the gas-phase ion-pair formation e⁻ + SbH2(OEt) → SbH(OEt)⁺ + H⁻ + e⁻ by CCSD(T)//ωB97X-D3(BJ) (remark: not checked against measurements) → reaction threshold energy from thermochemistry at 0 K 9.58 eV